PBEsol+D3 run on tetragonal Al3PSb2 (space group I-4m2), external pressure of 6 GPa finished: cell volume per atom = 24 Å³ per atom
DFT-PBEsol run on PbZn3TeS3 (space group Pm) finished: cell volume per atom = 24 Å³ per atom